First-principles data

An In atom (bonded to 5 O; to 6 O without the defect; 2.49 Å from the defect) at an O vacancy holding one H (charge -1; as H on metal; the missing O was bonded to 2 In and 2 Ga; nearest metals Ga at 1.8 Å, Ga at 2.3 Å, In at 2.5 Å, Zn at 3.4 Å and In at 3.5 Å) in non-crystalline InGaZnO4 formed by cooling at 270 kelvin per picosecond was studied in LAK on r²SCAN geometries (remark: such values missed their lab check, which had only other elements; a learned potential made the glass; the structure isn't a minimum in HSE06; it may ionize in a larger cell; metals trap two of the electrons, and in HSE06 such forms are almost never as stable as charge +1; includes a lasting rearrangement of the glass; the sign means little, as η is near 1), where its quadrupole coupling C_Q of ¹¹⁵In equals 177 MHz.